Calculated properties

We ran HSE06 hybrid DFT on a Si dangling bond (backed by two Si and one Ge, a model of the Pb1 centre) near the interface of SiO2 on Si0.75Ge0.25(001) with the in-plane lattice parameter of the Si0.75Ge0.25 fixed to that of Si (located in Si0.75Ge0.25, interface 1 at a distance of 1.0 Å) (remark: one site in one model; shallow levels aren't counted) and found that its most stable defect charge state with the Fermi energy at the valence-band maximum of Si0.75Ge0.25 is 0.00 e and its q (EF at Si0.75Ge0.25 CBM) is -1 e.
When N on Si's site near the interface of pseudomorphic Si0.75Ge0.25 on Si(001) (Si side of interface 1, d = 3.7 Å) is calculated with HSE06 hybrid DFT (remark: one site in one model; shallow levels aren't counted), the most stable defect charge state with the Fermi energy at the valence-band maximum of Si0.75Ge0.25 is 1 e and the q (EF at Si0.75Ge0.25 CBM) is -1 e.